Calculated properties

As vacancy complexed with 2 H near the Al₂O₃/As-terminated In₀.₅Ga₀.₅As(001) heterointerface, distance from interface 1 1.1 Å, within In₀.₅Ga₀.₅As, upper (001) face ending in As and adjoining Al₂O₃ by HSE06 (remark: one site in one model; shallow levels aren't counted) → stable charge across the gap of In0.5Ga0.5As 1 e